DFT results

F<sub>2</sub>HNa (R-3m, #166) by PBE (remark: doubtful: it includes the strain energy of another functional's geometry) => formation enthalpy -2.28 eV/atom [expt.: formation enthalpy -922 kJ/mol (trigonal, 298 K)]
K4AgAuP2 (C2/m), C2/m order with 33% unlike pairs by PBEsol => formation enthalpy -0.41 eV/atom